3C-SiC in F-43m, Bi on Si's site, charge +1, no free-carrier scattering, 1e20 defects/cm³ / HSE06 (partly with r2SCAN force constants) + T-matrix and Boltzmann transport (remark: the same calculation in r2SCAN missed its lab check on dopants that give free carriers; from a small supercell, whose images affect the defect strongly) / average defect scattering rate of 2 THz phonons from mass contrast alone 4.7 ns⁻¹ / average defect scattering rate of 3 THz phonons from mass contrast alone 71 ns⁻¹ / average defect scattering rate of 4 THz phonons from mass contrast alone 890 ns⁻¹ / average defect scattering rate of 6 THz phonons from mass contrast alone 120 ns⁻¹ / average defect scattering rate of 8 THz phonons from mass contrast alone 64 ns⁻¹ / average defect scattering rate of 12 THz phonons from mass contrast alone 64 ns⁻¹